Calculated properties

[r2SCAN] ScPd2Zn3 in P6/mmm: mean Bader basin volume (Sc) = 12.5 Å³, mean Bader basin volume (Pd) = 19.4 Å³, mean Bader basin volume (Zn) = 14.9 Å³
[r2SCAN] RbC2O2 in C2/m: mean Bader basin volume (Rb) = 26.1 Å³, mean Bader basin volume (C) = 8.3 Å³, mean Bader basin volume (O) = 18.5 Å³
[r2SCAN] Ca3Au4Zn4 in Immm: mean Bader basin volume (Ca) = 14.2 Å³, mean Bader basin volume (Au) = 29.7 Å³, mean Bader basin volume (Zn) = 17.8 Å³
[r2SCAN] TaRu5 in Cmmm: mean Bader basin volume (Ta) = 12.4 Å³, mean Bader basin volume (Ru) = 14.6 Å³
[r2SCAN] Hf4O in Fdd2: mean Bader basin volume (Hf) = 20.4 Å³, mean Bader basin volume (O) = 9.8 Å³
[r2SCAN] YPd6Au2 in P42/mnm: mean Bader basin volume (Y) = 12.8 Å³, mean Bader basin volume (Pd) = 16.3 Å³, mean Bader basin volume (Au) = 18.8 Å³
[r²SCAN+rVV10] K3GaSb2 in Ibam: mean Bader basin volume (K) = 26.3 Å³, mean Bader basin volume (Ga) = 20.3 Å³, mean Bader basin volume (Sb) = 60.5 Å³
[r²SCAN+U] Ba2ScMoO6 in I4/mmm: mean Bader basin volume (Ba) = 21.5 Å³, mean Bader basin volume (Sc) = 8.3 Å³, mean Bader basin volume (Mo) = 9.2 Å³, mean Bader basin volume (O) = 12.9 Å³
[r2SCAN] BaAgZn2 in Pmmn: mean Bader basin volume (Ba) = 31.5 Å³, mean Bader basin volume (Ag) = 27.4 Å³, mean Bader basin volume (Zn) = 21.6 Å³
[r²SCAN+rVV10] Ba3SiN3 in Cmce: mean Bader basin volume (Ba) = 39.1 Å³, mean Bader basin volume (Si) = 3.4 Å³, mean Bader basin volume (N) = 19.4 Å³
[r2SCAN] Zr3Mn8Zn in P3m1: mean Bader basin volume (Zr) = 15.8 Å³, mean Bader basin volume (Mn) = 15.9 Å³, mean Bader basin volume (Zn) = 16.9 Å³
[r2SCAN] ordered Hf1.5Zr0.5Rh in P4mm: mean Bader basin volume (Hf) = 16.6 Å³, mean Bader basin volume (Zr) = 16.2 Å³, mean Bader basin volume (Rh) = 22.2 Å³